According to r²SCAN, Li4Pd3Si [R32] has a PDOS(E_F) of palladium 4d orbitals per eV per atom of Pd of 0.20 and a PDOS(E_F) of silicon 3p orbitals per eV per atom of Si of 0.79. At the r²SCAN level, tetragonal Zn2Ga2Bi [I4/mmm] shows a plasma frequency ω_p of 8.13 eV, a v_F,rms of 12.1 ×10⁵ m/s, a product of resistivity and mean free path of 9.69 ×10⁻¹⁶ Ω m², a smallest principal plasma frequency of 5.76 eV, an ω_p,max of 9.08 eV and a product of resistivity and electron mean free path along the most favourable axis of 7.97 ×10⁻¹⁶ Ω m². According to r2SCAN+U+rVV10, triclinic CuSb2F12 [P-1] has an average Bader volume per Cu atom of 8.7 Å^3, an average Bader volume per Sb atom of 8.3 Å^3 and an average Bader volume per F atom of 13.8 Å^3. According to r²SCAN, tetragonal Ti2IrB2 [P4/mbm] has an optical dielectric constant (real part, 633 nm) of 3.6 and an ε_2 at 633 nm of 23. According to r²SCAN, triclinic Au5Ga2Sb2 [P-1] has a n(Sb 5s) per atom summed over filled states of 1.8, an occupied Sb 5s band centre relative to E_F of -9.26 eV, a n(Sb 5p) per atom summed over filled states of 3.4 and an occupied Sb 5p band centre relative to E_F of -3.59 eV. At the r²SCAN level, trigonal Cs3KOs2O8 [P-3m1] shows a heat of formation of -1.53 eV atom⁻¹. According to r²SCAN, monoclinic NaBeF3 [C2/c] has a n(F 2p) per atom summed over filled states of 5.7 and a barycentre of the filled part of the F 2p band referenced to the valence band edge E_v of -1.66 eV. At the r²SCAN level, rhombohedral RaRh4O8 [R-3m] shows a closest Rh–O contact distance of 2.00 Å and a closest Ra–O contact distance of 2.80 Å. At the r²SCAN level, LaRu2Ga3 [P6/mmm] shows a cell volume per atom of 17.9 Å3/atom. At the r²SCAN level, orthorhombic Ag2TiSnS4 [Pmn21] shows a theoretical logarithmic volume derivative of the minimum direct bandgap of -1.76 eV and a bulk modulus of elasticity of 36.6 GPa. At the r2SCAN+U level, perovskite GdTiO3 shows a shear elastic modulus of 75.6 GPa, a Young's modulus of 200 GPa, a negative ratio of transverse to axial strain of 0.32, a crystallographic density D_x of 7.09 g/cm3, a bulk modulus of elasticity of 187 GPa and a universal elastic anisotropy index of 0.16. According to r2SCAN+U, orthorhombic SrCo3(PO4)3 [Imma] has an average Bader volume per Sr atom of 17.8 Å^3, an average Bader volume per Co atom of 8.7 Å^3, an average Bader volume per P atom of 2.8 Å^3 and an average Bader volume per O atom of 14.2 Å^3. According to r2SCAN+U+rVV10, monoclinic LiIn2CrBr6 [P21/c] has a magnetization of 0.13 T. According to r²SCAN, tetragonal Y3MgZn2 [P4/mmm] has an average Bader volume per Y atom of 19.5 Å^3, an average Bader volume per Mg atom of 28.7 Å^3 and an average Bader volume per Zn atom of 29.4 Å^3. Experiment gives Pb2As2O7 (phase not stated) a refractive index of 2.03. According to r2SCAN shifted to the HSE06 gap, Pb2As2O7 [C2/m] has a zero-frequency electronic refractive index of 1.94, an electronic contribution to the dielectric constant of 3.77, a n at 589 nm of 1.99, a Δn (long-wavelength limit) of 0.058, a birefringence at 589 nm of 0.072 and an Abbe number (ν_d) of 24. At the r2SCAN+rVV10 level, Fr2SnBrCl5 [I4mm] shows an electron band mass of 0.56 m_e. At the r²SCAN level, tetragonal Ti2PdIn [P4/mmm] shows an average net Bader charge per Ti atom of 1.12 e, an average net Bader charge per Pd atom of -1.38 e and an average net Bader charge per In atom of -0.85 e. According to r²SCAN, Ca2PdGa6 [P-3m1] has an interband imaginary permittivity ε″ at 3 eV of 12 and an interband imaginary permittivity ε″ at 5 eV of 5.6. At the r2SCAN+rVV10 level, orthorhombic SrHgSnS4 [Ama2] shows a barycentre of the filled part of the S 3p band referenced to the valence band edge E_v of -2.02 eV. At the r2SCAN+rVV10 level, monoclinic KBiCuBr5 [C2/c] shows an abs(C_Q) for Bi of 177 MHz, a highest nuclear quadrupole resonance frequency of bismuth of 29.4 MHz, an EFG V_zz (Cu) of 0.72 ×10²¹ V/m², an asymmetry parameter of the electric field gradient at Cu of 0.73, an abs(C_Q) for Cu of 3.84 MHz and a highest nuclear quadrupole resonance frequency of copper of 2.09 MHz. According to r²SCAN, tetragonal LiBePO4 [I-4] has an electron band mass of 0.59 m_e. According to r²SCAN, triclinic V5W2Cr2 [P-1] has a C45 of -16.2 GPa, a C46 of -15.0 GPa and a C56 of -3.9 GPa. At the r²SCAN level, tetragonal TaV2Al [P4/mmm] shows an electronic DOS at the Fermi energy of 0.25 per eV per atom. According to r2SCAN+U, tetragonal GaGeMoO6 [P42nm] has a C11 of 330 GPa, a C12 of 197 GPa, a C13 of 175 GPa, a C33 of 485 GPa, a C44 of 138 GPa and a C66 of 229 GPa. According to r²SCAN, La8Pt5Au [I-4] has a crystallographic density D_x of 9.77 g/cm3. At the r2SCAN+U level, cubic CaCo3Pd4O12 [Im-3] shows a heat of formation of -1.05 eV atom⁻¹. According to r2SCAN+rVV10, C16H20BrN [P21] has an effective mass m_n* for electrons 9° away from the a axis of 3.0 m_e, an electron mass 9° off the ab-plane normal of 22 m_e and a m_e* along b of 26 m_e. At the r²SCAN level, tetragonal MgPd2Al [P4/mmm] shows an optical dielectric constant (real part, 633 nm) of -8.9 and an ε_2 at 633 nm of 4.3. At the r²SCAN level, Zr5Si3P [P63/mcm] shows an avg. Im ε_inter for λ from 800 to 2500 nm of 29. At the r²SCAN level, trigonal CaVTeO6 [P-31c] shows an average net Bader charge per Ca atom of 1.69 e, an average net Bader charge per V atom of 2.21 e, an average net Bader charge per Te atom of 3.41 e and an average net Bader charge per O atom of -1.22 e. At the r2SCAN+U+rVV10 level, ZnMn3O7 [R-3] shows a pressure derivative of the band gap of 16.6 meV/GPa, a theoretical band gap volume deformation potential of -1.70 eV, a theoretical logarithmic volume derivative of the minimum direct bandgap of -2.32 eV, a normalized volume derivative of the magnetic moment, (V/M)(dM/dV) of 0.24 and a bulk modulus of elasticity of 103 GPa. At the r²SCAN level, trigonal KCdAu3(CN)6 [P312] shows an average Bader volume per K atom of 20.7 Å^3, an average Bader volume per Cd atom of 14.9 Å^3, an average Bader volume per Au atom of 26.9 Å^3, an average Bader volume per C atom of 11.9 Å^3 and an average Bader volume per N atom of 21.2 Å^3.